NaCl-type yttrium monoantimonide, (001) surface plane, 9.3 Å slab by GGA-PBE => nearest-neighbor distance averaged over all atoms 3.049 angstrom, vertical distance between the film's topmost and bottommost nuclei 6.397 angstrom, shortest nearest-neighbor distance 2.991 angstrom
L12 Pt3Mn, (111) surface plane, 4.5 Å slab by GGA-PBE => work function 5.16 eV
CdZnSSe in R3m, substitutional Al on the Zn site (Al(Zn)) (next to 4 S), on 1 of 8 sublattice sites by r²SCAN => substitutional energy 0.64 eV
ZnCd3Cl6Br2 in P3m1 by PBE+D3 => direction-averaged hole mass m_h (harmonic mean) 0.987 mₑ
SnCSi10 in C222 by GGA-PBEsol => average distance d_avg from Sn to the 4 nearest atoms 2.556 angstrom
K2AgBi in Cmcm, neutral Bi vacancy (V(Bi)), 32 atoms per supercell by GGA-PBE => average outward displacement of the defect's nearest neighbors -0.089 angstrom, maximum host-atom displacement 0.239 angstrom
HfTiCl8 in P2, substitutional vanadium on the Ti site, on 1 of 4 sublattice sites by PBE+D3(BJ) => total spin moment m_s of the cell 1 μB, largest single-site spin moment (m_max) 0.856 μB
Al4PSb2As in Cm by GGA-PBE (remark: doubtful) => ⟨ε_∞⟩ 10.76, polarization-averaged long-wavelength refractive index 3.280